DFT results

vdW-DF2 run on WOF3 (No. 63), nanosheet, 2L finished: computed bandgap energy = 0.0 eV
HSE12 run on ordered Sn0.125Ge0.75Si0.125 (No. 82) finished: computed bandgap energy = 0.9 eV